CH3CH(CH2)CH3 on the mixed aluminum/nickel-terminated NiAl (110) surface; rev-vdW-DF2; net charge of the adsorbed species by Bader analysis: -0.66 e; work function shift on adsorption at 1 adsorbate per 0.94 nm²: -0.41 eV; maximum harmonic vibrational wavenumber of the adsorbate: 3000 cm-1
CH3C(O)CHC(CH2)O(ads) on NiSi2(111) with Si termination; rev-vdW-DF2; net charge of the adsorbed species by Bader analysis: -1.59 e; work function shift on adsorption at 1 adsorbate per 1.15 nm²: -0.24 eV; maximum harmonic vibrational wavenumber of the adsorbate: 3169 cm-1
Hf(OMe)4 adsorbed on bare β-Mo2N(001), adsorbed without dissociation, 0.69/nm²; r2SCAN+rVV10 (remark: the surface is metastable, as it has a lower form); net charge of the adsorbed species by Bader partitioning: -0.66 e; adsorption-induced work function change: -0.86 eV
XeF2 adsorbed on hydroxylated anatase TiO2(001), with 4.7 terminal OH per nm², coverage 0.78 per nm², intact; r2SCAN+rVV10 (remark: the real surface's reconstruction is left out; at best metastable, as a reacted form is lower in r2SCAN+rVV10); net charge of the adsorbed species by Bader partitioning: 0.01 e; vacuum level shift upon adsorption: -0.25 eV
HBr + clean bixbyite In2O3(111) system, adsorbed without dissociation, 0.56/nm²; r2SCAN+rVV10 (remark: at best metastable, as a reacted form is lower in r2SCAN+rVV10); net charge of the adsorbed species by Bader partitioning: 0.03 e; vacuum level shift upon adsorption: -0.19 eV
Ru(C2H4) on Ru(10-15); rev-vdW-DF2; net charge of the adsorbed species by Bader analysis: -0.12 e; work function shift on adsorption at 1 adsorbate per 1.35 nm²: -0.32 eV; maximum harmonic vibrational wavenumber of the adsorbate: 3082 cm-1
N2H4 adsorbed on the clean p(2×2) Si0.5Ge0.5(100) surface with buckled dimers, adsorbed without dissociation, 0.82/nm²; r2SCAN+rVV10 (remark: one random arrangement of the alloy); net charge of the adsorbed species by Bader partitioning: -0.02 e; vacuum level shift upon adsorption: -0.45 eV
MoCl5 adsorbed on bare monoclinic WO3(001), coverage 0.92 per nm², intact; r2SCAN+rVV10; net charge of the adsorbed species by Bader partitioning: 0.04 e; vacuum level shift upon adsorption: 0.14 eV; unsigned net spin moment of the adsorbate by Hirshfeld population analysis: 0.94 Bohr magnetons
clean p(2×2) Ge(100) with tilted (buckled) surface dimers and adsorbed NbCl5, adsorbed without dissociation, 0.78/nm²; r2SCAN+rVV10 (remark: partly dissociated, with a bond stretched by over 18%); net charge of the adsorbed species by Bader partitioning: -0.47 e; vacuum level shift upon adsorption: 0.35 eV
Si(OEt)4 adsorbed on 4H-SiC(0001), with one H on each top Si atom, coverage 0.64 per nm², intact; r2SCAN+rVV10; net charge of the adsorbed species by Bader partitioning: -0.03 e; vacuum level shift upon adsorption: -0.17 eV
PH on Ir(111); rev-vdW-DF2; net charge of the adsorbed species by Bader analysis: 0.25 e; work function shift on adsorption at 1 adsorbate per 1.03 nm²: -0.46 eV; maximum harmonic vibrational wavenumber of the adsorbate: 2263 cm-1
TiCl4 adsorbed on graphite(0001), adsorbed without dissociation, 0.77/nm²; r2SCAN+rVV10; net charge of the adsorbed species by Bader partitioning: -0.07 e; adsorption-induced work function change: 0.48 eV